Computed values

crystal & space group & functional & remark & relative energy vs. the Pna21 polymorph [meV atom⁻¹] \\
\hline
MgZnO$_{2}$ & P3m1 & PBEsol+D3(BJ) & doubtful: it includes the strain energy of another functional's geometry & 1.84 \\